DFT results

According to GGA-PBEsol, ordered Zr<sub>0.25</sub>Ti<sub>0.75</sub>Si<sub>2</sub> [Amm2] has a DOS within ~0.4 eV of E<sub>F</sub> of 0.285 states/eV per atom.
At the LDA level, the cobalt nickel oxide CoNiO<sub>2</sub> [P2/m] ((001) biaxial strain, ε = +2.4%) (remark: doubtful) shows a DOS within ~0.4 eV of E<sub>F</sub> of 1.023 states/eV per atom.
According to r²SCAN, TaNbCN [P-6] (uniaxially strained by +1% along [0001]) has a DOS within ~0.4 eV of E<sub>F</sub> of 0.326 states/eV per atom.
According to PBE+D3(BJ), the niobium molybdenum sulfide NbMo<sub>3</sub>S<sub>8</sub> [P-6m2] (uniaxial [0001] strain of +1.5%, laterally clamped) has a DOS within ~0.4 eV of E<sub>F</sub> of 0.189 states/eV per atom.
At the r²SCAN level, the rhenium titanium molybdenum telluride ReTiMo<sub>2</sub>Te<sub>8</sub> [Pmm2] shows a DOS within ~0.4 eV of E<sub>F</sub> of 0.484 states/eV per atom, a degree of spin polarisation around E<sub>F</sub> of 10.05 % and a largest local magnetic moment (spin contribution) of 0.492 μ_B.
According to GGA-PBEsol, the hafnium zirconium vanadium oxide Hf<sub>2</sub>ZrVO<sub>8</sub> [Cmmm] has a DOS within ~0.4 eV of E<sub>F</sub> of 0.309 states/eV per atom, a degree of spin polarisation around E<sub>F</sub> of 98.56 % and a largest local magnetic moment (spin contribution) of 0.976 μ_B.
At the r²SCAN level, TaNbC2 [Cm] (+1% uniaxial strain along [001], other dimensions held) shows a DOS within ~0.4 eV of E<sub>F</sub> of 0.323 states/eV per atom.
According to PBE+D3(BJ), VSSe [P3m1] (+2% biaxial strain in (0001), no Poisson relaxation) has a DOS within ~0.4 eV of E<sub>F</sub> of 0.470 states/eV per atom, a degree of spin polarisation around E<sub>F</sub> of -18.73 %, a largest local magnetic moment (spin contribution) of 0.858 μ_B, an E<sub>strain</sub> of 8.253 meV atom⁻¹ and a mean in-plane normal stress in the tension-positive convention of 3.775 GPa.
At the GGA-PBEsol level, ordered Zr<sub>0.5</sub>Ti<sub>0.5</sub>Si<sub>2</sub> [C2/m] (+1.6% biaxial strain in (100), no Poisson relaxation) shows a DOS within ~0.4 eV of E<sub>F</sub> of 0.289 states/eV per atom, an E<sub>strain</sub> of 8.851 meV atom⁻¹ and a mean in-plane normal stress in the tension-positive convention of 5.659 GPa.
According to vdW-DF-C09, CoPtNi6Si4 [Pm] has a DOS within ~0.4 eV of E<sub>F</sub> of 0.438 states/eV per atom.
According to PW91, NbHfO4 [Pmmn, No. 59] (remark: doubtful) has a DOS within ~0.4 eV of E<sub>F</sub> of 0.525 states/eV per atom.
According to r²SCAN, the titanium niobium oxide TiNbO<sub>4</sub> [Pmma] (uniaxially strained by -2.25% along [010]) (remark: doubtful: the average over energy may be far from the value at the Fermi level itself, and can even change the other way) has a DOS within ~0.4 eV of E<sub>F</sub> of 0.604 states/eV per atom.